Simulation summary

We ran RPBE//r2SCAN+rVV10 on the etch step (*O)3Si(OH) + HF(g) + HF(g) → (*O)3SiF + HF(g) + H2O(g) (HF replacing OH, with a second HF as the proton's relay) on amorphous SiO2 with 1.4 free OH per nm² (at the Si that starts bonded to O at 1.62, O at 1.64, O at 1.64 and O at 1.66 Å, whose 1.62 Å bond breaks, 1.45 nm² cell) (remark: not checked against measurements; one patch of a glass that a learned potential made; one site of one small amorphous model; other bonds change too; the surface is metastable, as it has a lower form) and found that its ΣE(isolated products) − ΣE(isolated reactants) is -0.45 eV, its reaction energy from separated reactants to adsorbed products is -0.55 eV and its energy to remove the two co-adsorbed product molecules to the gas phase is 0.10 eV.
We ran r2SCAN-D4//ωB97X-D3(BJ) on the reaction WO₂(OH)₂(g) + e⁻ → WO(OH)₂⁺(g) + O(g) + 2e⁻ (remark: not checked against measurements) and found that its thermochemical onset at 0 K is 15.03 eV.
When *SiF₄ → *SiF₃ + *F on the Si/Ti-terminated Ti₅Si₃(0001) facet is calculated with harmonic transition-state theory on RPBE//rev-vdW-DF2 (remark: its magnetic state may differ from rev-vdW-DF2's; the program warned about an electronic state; the barrier may be too low, as DFT didn't follow the whole path), the log10 of the site-normalized backward rate constant in s⁻¹ at unit coverages, 300 °C is 0.1.
When gaseous Hf(NEtMe) (name: (ethylmethylamido)hafnium) is calculated with ωB97M-V//ωB97X-D3(BJ), the Hf 5d character of the vertically ionized orbital is 89 %, the proportion of the orbital vacated on vertical ionisation lying outside the occupied shells of the free atoms is 9 % and the RMS radius of the orbital vacated by vertical ionization is 1.4 Å.
We ran rev-vdW-DF2 on copper (111) substrate carrying an adsorbed layer of atomic chlorine (supercell area of 0.9 nm²) and found that its φ (coverage 1.1 nm⁻²) is 5.11 eV, its Bader net charge per adsorbed species (mean) at 1.1/nm² is -0.50 e, its φ (coverage 3.3 nm⁻²) is 5.33 eV, its Bader net charge per adsorbed species (mean) at 3.3/nm² is -0.49 e, its φ (coverage 4.4 nm⁻²) is 5.42 eV and its Bader net charge per adsorbed species (mean) at 4.4/nm² is -0.48 e.
When gaseous CoCp(CO)(NH3) (name: ammine(carbonyl)(cyclopentadienyl)cobalt) is calculated with ωB97M-V//ωB97X-D3(BJ) (remark: not checked against measurements; a ground state's spin is unsure), the vertical ionization potential is 6.23 eV and the adiabatic ionization potential is 5.79 eV.
We ran a collision-limit estimate on ωB97M-V//PBE0-D3(BJ) on the gas-phase reaction WCl5(SMe) → WCl5 + SMe (remark: not checked against measurements; unsure, as CCSD(T) disagrees; spin-orbit coupling is treated only roughly) and found that its common logarithm of an upper bound on the high-pressure-limit rate constant in s⁻¹ at 200 °C is 6.2, its common logarithm of an upper bound on the high-pressure-limit rate constant in s⁻¹ at 300 °C is 8.3 and its common logarithm of an upper bound on the high-pressure-limit rate constant in s⁻¹ at 400 °C is 9.8.
We ran r2SCAN+rVV10 on the band of the Si-H stretch of SiH3 bonded to Sn (one mode per cell) at the reacting site after the step SiH4(g) → SiH3* + H* (at the two atoms of one dimer (bare Si and bare Sn)) on clean Si(001)-2×1 (2.4 nm² cell) (remark: the product may have lower forms) and found that its mean internuclear distance r of the bonds taking part in the stretch is 1.483 Å and its interatomic force constant along the bond axis, from the Cartesian Hessian is 16.9 eV/Å².
We ran scalar-relativistic ωB97M-V on a single gas-phase pair of neutral Y and Xe atoms (energies in the center-of-mass system, classical scattering by the repulsive branch of the lowest state identified) (remark: not checked against measurements) and found that its σm at 100 eV is 6.12 Å², its σm at 300 eV is 3.65 Å², its σm at 1000 eV is 1.92 Å² and its σm at 3000 eV is 1.02 Å².
When gaseous BHBr2 (10 Pa in N₂ diluent (100 Pa)) is calculated with unimolecular rate theory on r2SCAN-D4//PBE0-D3(BJ) (remark: the same calculation in ωB97M-V missed its lab check on main-group rates), the log10 of the total first-order rate constant for one-step unimolecular decomposition, in s⁻¹, at 100 °C is -37.5, the log10 of the total first-order rate constant for one-step unimolecular decomposition, in s⁻¹, at 200 °C is -27.1, the log10 of the total first-order rate constant for one-step unimolecular decomposition, in s⁻¹, at 300 °C is -20.4 and the log10 of the total first-order rate constant for one-step unimolecular decomposition, in s⁻¹, at 400 °C is -15.7.
When a ferroelectric o-phase (Pca21) Hf₀.₅Zr₀.₅O₂ (001) layer between two grounded Ti-terminated TiC (111) contacts (8 cation layers, ordered alloy, rock-salt TiC strained to match the film, abrupt interfaces, single domain, polarization referenced to cubic fluorite) is calculated with LDA on r2SCAN+rVV10 geometries (remark: the same calculation in HSE06 missed its lab check; the film became distorted at an interface), the conduction-band offset from the electrode Fermi level (P away from the interface) is 0.59 eV, the electron barrier height for polarization directed toward the interface is 0.41 eV, the p-type SBH (polarization away from the interface) is 3.37 eV and the depth of the valence-band maximum below the electrode Fermi level (P toward the interface) is 3.55 eV.
When atomic F adsorbed on Mo(111) is calculated with optB88-vdW//rev-vdW-DF2 (remark: the same calculation in rev-vdW-DF2 missed its lab check on binding energies), the adsorption Gibbs free energy ΔG_ads(T, p) at T = 200 °C and p = 10 Pa, harmonic approximation is -4.39 eV, the adsorption Gibbs free energy ΔG_ads(T, p) at T = 300 °C and p = 10 Pa, harmonic approximation is -4.19 eV and the adsorption Gibbs free energy ΔG_ads(T, p) at T = 400 °C and p = 10 Pa, harmonic approximation is -3.99 eV.
When N on O's site next to N on O's site in wurtzite ZnO (P63mc) (in its lowest form at each charge) is calculated with DD-r2SCAN (remark: not checked against measurements), the trace of the relaxation volume tensor for q = -1, EF at the VBM is 0.9 Å³, the relaxation volume ΔV_rel of the -1 charge state, Fermi energy at the conduction band edge is -1.6 Å³, the formation energy shift per percent of tensile biaxial (001) strain, q = -1, at EF = EV is -29 meV/%, the strain derivative of the defect formation energy for uniaxial stress along [100] (tensile strain positive), charge state -1, EF at the VBM, minimum over defect orientations is -13 meV/% and the max ∂E_form/∂ε for [100] uniaxial stress, tension positive, maximum taken over orientations, charge state q = -1, εF = VBM is -5 meV/%.
When a single Co adatom on Co(0001) with In in a quarter of its top layer is calculated with r2SCAN+rVV10 (remark: not checked against measurements; the adatom is metastable, as it's lower once it enters or rearranges the surface; the added element's arrangement is assumed), the minimum activation energy for surface diffusion by hopping is 0.738 eV and the exchange diffusion barrier with a surface atom is 1.372 eV.
When the dissociation step C2(a) → 2 C(a) on CoSi₂(111) with an outermost Si layer is calculated with harmonic transition-state theory on optB88-vdW//rev-vdW-DF2 (remark: the same calculation in rev-vdW-DF2 missed its lab check on barriers; the surface itself rearranges; the saddle has no imaginary mode on a rigid slab; the barrier may be too low, as DFT didn't follow the whole path), the log10 of the site-normalized backward rate constant in s⁻¹ at unit coverages, 300 °C is 7.4.
When an In atom (neighbours O at 2.10, 2.14, 2.14, 2.19, 2.24 and 2.47 Å; nearest metal Zn at 3.01 Å; 4.21 Å from the defect) at an O vacancy (charge +1; the missing O was bonded to 1 In, 1 Ga and 1 Zn; nearest metals In at 1.9 Å, Zn at 2.3 Å, Ga at 2.6 Å, In at 3.0 Å and In at 3.2 Å) in amorphous InGaZnO_x (In/Ga/Zn molar ratio 2/3/1) is calculated with DFT-r2SCAN (remark: a learned potential made the glass; this form is never the stable one in HSE06), the local s spin magnetization inside the PAW sphere is 0.003 electrons, the atomic p spin population (PAW sphere) is 0.000 electrons and the local d spin magnetization in the PAW sphere is 0.000 electrons.
When free-standing single layer of 1T-ZrS₂ with one adsorbed fluorine atom is calculated with dielectric-dependent range-separated hybrid r2SCAN (remark: depends on the cell's size; the same atoms are lower as another defect; one charge is never the lowest in HSE06 (negative U); such values missed their lab check), the (+1/0) CTL above the VBM is 0.88 eV, the (+1/0) CTL below the CBM is 1.98 eV and the charge-state transition energy E(+1/0) on the absolute vacuum scale is -6.63 eV.
We ran rev-vdW-DF2 on r2SCAN+rVV10 geometries on single Au atom on freestanding pristine monolayer 1T-HfS₂ (remark: the same calculation in r2SCAN+rVV10 missed its lab check; may not be converged) and found that its E_sheet + E_free atom − E_sheet+atom at the most stable site is 1.18 eV and its penetration transition-state energy vs. free atom is 1.15 eV.
When Mn on Ti's site in anatase TiO2 (I41/amd) (in its lowest form at each charge) is calculated with DFT-HSE06 (remark: not checked against measurements), the trace of the relaxation volume tensor for q = -2, EF at the VBM is 7.7 Å³ and the relaxation volume ΔV_rel of the -2 charge state, Fermi energy at the conduction band edge is 8.1 Å³.
When the gas-phase protolysis TiBr4 + N2H4 → Ti(NH2NH)Br3 + HBr is calculated with ωB97X-D3(BJ), the interatomic distance R(Ti-N) of the newly created bond in the first product is 1.83 Å, the Mayer bond order of the new Ti-N bond in the first product is 1.52, the q_Hirshfeld(Ti) in product 1 is 0.34 e, the interatomic distance R(H-Br) of the newly created bond in the second product is 1.42 Å and the Mayer bond order (MBO) of the newly formed H–Br bond in the second product is 0.99.
When ZnO (wurtzite), Be content 8.33% of cation sites ((0001) film, biaxial strain ε = +1%, one quasi-random cation arrangement in a Zn₄₄Be₄O₄₈ cell) is calculated with DFT (LDA) (remark: not checked against measurements), the thickness coupling coefficient kt² is 8.8 %.
When a Ga atom (with a share of the trapped electrons; neighbours O at 1.92, 1.95 and 1.97 Å; nearest metal Ga at 2.36 Å; 2.71 Å from the defect) at an O vacancy holding one H (charge -1; as H on metal; the missing O was bonded to 3 Ga; nearest metals Ga at 1.7 Å, Ga at 1.9 Å, Ga at 2.2 Å, Ga at 2.7 Å and Ga at 3.2 Å) in amorphous Ga2O3 is calculated with HSE06 ΔSCF on r2SCAN geometries (remark: not checked against measurements; a learned potential made the glass; metals trap two of the electrons, and in HSE06 such forms are almost never as stable as charge +1; without the cell's charged background, about 0.2 eV higher per unit of positive charge), the EB(Ga 2p) − ⟨EB(Ga 2p, defect-free film)⟩ is -0.82 eV.
We ran rev-vdW-DF2 on r2SCAN+rVV10 geometries on the reaction Si-CH3 + HF → Si-F + CH4 of one molecule with one Si-CH3 bond in methylated silica glass (SiCOH) with equal numbers of methyl groups and Si atoms (simulation cell Si₂₂C₂₂O₃₃H₆₆) (a single 1.85 Å bond, picked for its low TS energy, between the attacked Si (bound to 2 O, 2 C) and the leaving C (bound to 3 H, 1 Si, angles to the bond 111°, 111°, 113°)) (remark: barely checked against measurements; the glass is a bond-switching model; probably about 0.2 eV too low, to judge by coupled cluster on molecules) and found that its saddle-point energy (isolated molecule + pristine glass taken as zero) is 1.24 eV and its E_act with respect to the molecule's most favorable state next to the bond is 1.70 eV.
When oxygen vacancy with 2 incorporated fluorine atoms near the interface of amorphous HfO₂ on amorphous InGa₃Zn₂O₈ (z = 2.0 Å into amorphous HfO₂, with z = 0 at interface 1) is calculated with DFT-HSE06 (remark: one site in one model; includes a wider rearrangement of the stack; a lower structure may be missing; not checked against measurements), the binding energy of 2 F relative to free atoms (positive = bound), in charge state +2 before and after is 5.31 eV, the Eb relative to 2 free F atoms (positive if bound), EF at the VBM of a-InGa₃Zn₂O₈ is 5.31 eV, the binding energy of 2 F relative to free atoms (positive = bound), with the Fermi level at midgap of amorphous InGa₃Zn₂O₈ is 5.31 eV and the Eb relative to 2 free F atoms (positive if bound), EF at the CBM of a-InGa₃Zn₂O₈ is 7.54 eV.